Calculated properties

SOGGA run on Ba3GeO [Pnma], (100) surface, 7.5 Å film finished: ionization energy = 1.81 eV
PBEsol run on YAlGe [#139] finished: density of states within about 0.4 eV of the Fermi level = 0.419 states/eV per atom
PBEsol run on (110)-oriented Hf2Zn2Ga surface [#65], 4.0 Å film finished: density of states within about 0.2 eV of the Fermi level = 1.105 states/eV per atom
r²SCAN run on CsSnF3 (cesium trifluorostannate) [#62], V_{Cs}[0] defect, 40-atom cell, from the pure elements finished: formation energy = 4.89 eV
r²SCAN run on (10-10)-oriented Mn2Rh3Sb surface [#164], 15.0 Å film (remark: doubtful: it includes the strain energy of another functional's geometry) finished: surface energy = 1.75 J/m2
HSE06 run on ferroelectric lithium metaniobate, Li_{Nb}[0] defect, 40-atom cell finished: calculated gap between filled and empty levels = 0.000 eV, net spin moment of the cell = 4 μB, largest spin moment on one atom = 0.880 μB
SevenNet-0 (machine-learned potential) run on Pb4CdSeS2Te2 [#12] finished: transverse speed of sound in a polycrystal = 1.388 km/s, elastic Debye temperature = 150.4 K
HSE06 run on Ca2Rh3Ni [#166], Co_{Ni} defect, 1 in 4 finished: density of states within about 0.4 eV of the Fermi level = 0.344 states/eV per atom, spin polarisation near the Fermi level = -31.51 %, net spin moment of the cell = 9.434 μB, largest spin moment on one atom = 2.059 μB
r2SCAN+rVV10 run on (110)-oriented MgRuCoGe surface [#216], 6.3 Å film (remark: doubtful: the cells may be in different spin or electronic states, so their differences needn't come from the stated change) finished: net magnetic moment = 0.32 μB/atom
r2SCAN+D3(BJ)-ATM+SOC run on SrBiBS4 [#12] finished: mean electron effective mass = 0.71 m_e
DD-r2SCANH run on Fr2TaSCl5 [I4mm], neutral Fr vacancy, 36-atom cell finished: calculated widest gap near the Fermi level = 2.541 eV, net spin moment of the cell = 1 μB, largest spin moment on one atom = 0.252 μB
PBEsol run on Sc4PdNi2Zn [#166] finished: calculated band gap = 0.00 eV